DFT results

LAK on r2SCAN geometries run on low-density a-InGaZnO₄ (ρ = 5.24 g/cm³), Zn atom (bonded to 4 O; 2.41 Å from the defect) at interstitial H (charge +1; as a hydroxyl; nearest metals Zn at 2.4 Å, Zn at 2.4 Å, In at 2.7 Å, In at 2.7 Å and In at 2.7 Å) (remark: such values missed their lab check; a learned potential made the glass) finished: C_Q(⁶⁷Zn) = 19.2 MHz
r2SCAN+rVV10 run on clean ruthenium (0001) surface, dichlorobis(cyclopentadienyl)hafnium adsorbed on a full inhibitor layer of bis(dimethylamino)dimethylsilane (bound by SiMe2(NMe2)2 → SiC6H17N2* + ½ H2; 1.9 per nm²), less one molecule per cell,, 1.57 nm² cell finished: shortest adsorbate–surface Cl–Ru distance (Cl of the adsorbate, Ru of the surface) = 2.53 Å, z(Hf, precursor) − z(top heavy atom, undisturbed layer) = -0.1 Å, q_Bader of the adsorbed molecule = -0.11 e